Simulation summary

Task: estimate the r2SCAN result for CuNb2C MAX phase.
Answer: density of states at the Fermi level 0.64 per eV per atom